- N vacancy with added H near the interface of SiO2 on the polar faces of GaN, 5.9 Å deep in GaN, interface 2, N-face (000-1) GaN/SiO2: HISS (remark: one site in one model; a metastable level in HSE06; the passivant doesn't stay bonded at the defect; an unsure charge correction; its depth differs with its charge; the same calculation in HSE06 missed its lab check) ε(+4/+3) − E_VBM, GaN 1.12 eV, ε(+3/+2) − E_VBM, GaN 0.22 eV